Calculated properties

Within HSE12s, ordered Ta0.5Nb0.5P in Pmm2, #25 (+1.5% biaxial strain in the (010) plane, other dimensions held) is found to have a calculated energy gap of 0.0 eV.